First-principles data

PBEsol ΔSCF on r²SCAN+rVV10 geometries gives a Si atom (bonded to 4 Cl, and to N of the surface) of intact adsorbed SiCl4 on bare (0001)-oriented β-Si₃N₄ surface (0.67 nm⁻² coverage) (remark: not checked against measurements; the surface is metastable, as it has a lower form; at best metastable, as a reacted form is lower; less sure, as electrons probably drifted into a level that the hole pulls down) a Si 2p3/2 CLS relative to Si coordinated to 4 Cl in an isolated SiCl₄ molecule of -0.41 eV.

B3LYP-D4/C-PCM gives the second transition state in the aqueous cleavage of the Ge-O bond of GeF3-OGe(OH)3 (a cluster model of GeO2) by HF with H3O⁺ (3 further explicit waters, etchant at 1 mol/L, its parts already together, associative path; at this point: Ge-F forms and H transfer) a d(Ge–O) for the bond to the leaving group of 1.772 Å, a magnitude of the imaginary frequency ν‡ of 66 cm⁻¹, a length of the forming Ge–F bond of 2.961 Å and an angle between the incoming and leaving groups at the reaction center of 76 °.